Computed values

monoclinic Cd₄ZnMgO₆ (C2) was studied in revPBE+D3(BJ) (remark: doubtful: it includes the strain energy of another functional's geometry), where its ΔH_mix relative to MgZn₅O₆ (C2) and MgCd₅O₆ (C2) equals 6.578 meV per atom.